Computed values

When Nb₂Co₄Al₃ (space group P3̄m1, no. 164) is calculated with HSEsol, the average DOS within approximately ±0.2 eV of the Fermi level is 0.288 states/eV per atom, the spin polarization near E_F is 32.60 % and the largest atomic spin magnetic moment is 1.805 μB.

We ran rev-vdW-DF2 on Hf₂NbS₃Te₃ (space group P3m1, no. 156) (-2% biaxial strain parallel to (0001)) and found that its average DOS within approximately ±0.2 eV of the Fermi level is 0.535 states/eV per atom and its average in-plane stress (tensile positive) is -2.528 GPa.